{"compound": "alpha-alumina", "system": "La(Al)–Y(Al) pair, ground-state structure at each charge state q", "method": "HSE06 hybrid DFT", "remark": "the supercell may bias an open shell's anisotropy; not checked against measurements", "biaxial strain coefficient of the formation energy ((001) plane, tensile strain positive) in charge state +1, Fermi energy at the valence-band maximum [meV/%]": -918, "strain sensitivity of the defect formation energy under [100] uniaxial tensile stress, signed minimum over orientations (q = +1, Fermi level at VBM) [meV/%]": -364, "max. dE_f/dε over orientations (uniaxial stress ∥ [100], tensile ε > 0, q = +1, E_F = E_VBM) [meV/%]": -299}